DFT results

orthorhombic Ca1 O6 Sn1 Sr1 Ti1 [Pmmm, no. 47]
functional: r2SCAN
average distance between Ca and its 12 nearest neighbours: 2.797 angstrom

orthorhombic Ba2 Ca1 O12 Sr1 Ti4 [Imm2, no. 44]
functional: LDA
average distance between Ca and its 12 nearest neighbours: 2.724 angstrom